Simulation summary

We ran r²SCAN on Ir2Mn3Hf5 (R-3m) and found that its E_f is -0.49 eV/atom.
When MnCs2Cl6 (Fm-3m) is calculated with PBE, the E_f is -1.51 eV/atom.
We ran PBE on vanadium antimonate (VSbO4) (I41md) and found that its E_f is -1.76 eV/atom.
We ran r²SCAN on Pt5SbTe4 (R3m) and found that its E_f is -0.38 eV/atom.
We ran r²SCAN on Bi3Cd3La (Cm) and found that its E_f is -0.35 eV/atom.
We ran vdW-DF3-opt2 on SnNaP (P63mc) and found that its E_f is -0.33 eV/atom.
We ran r²SCAN+rVV10 on Fr2BeOsC6N6 (Fm-3m) and found that its E_f is -0.33 eV/atom.
When VNb2C2 (R-3m) is calculated with r²SCAN, the E_f is -0.56 eV/atom.